Simulation summary

Q: What does HSE06 give for N-site P (next to 3 Ga and 1 In) in monoclinic InGa₃N₃As in Cm (1 in 12)?
A: The D(E) averaged from about 0.4 eV below to about 0.4 eV above E_F is 0.044 states/eV per atom.

Task: estimate the PBEsol result for the (110) surface of VTiSi4 in F222 (8.1 Å film).
Answer: WF 4.19 eV

Task: estimate the r2SCAN+SOC result for Pt-site Bi in trigonal Pt₂Al₃ in P3̄m1 (1 in 12).
Answer: substitution energy E_sub 5.56 eV

Q: What does SCAN+rVV10 give for a (100) slab of monoclinic ZrTiTe₃ in P2₁/m (13.5 Å film)?
A: The theoretical electronic band gap is 0.00 eV.